| compound | symmetry | method | shear modulus [GPa] | Young's modulus [GPa] | Poisson ratio | density [g/cm³] | hydrostatic bulk modulus [GPa] | universal anisotropy index |
|---|---|---|---|---|---|---|---|---|
| PtPdYCa | #216 | DFT-r2SCAN | 34.7 | 92.2 | 0.33 | 8.52 | 90.4 | 0.00 |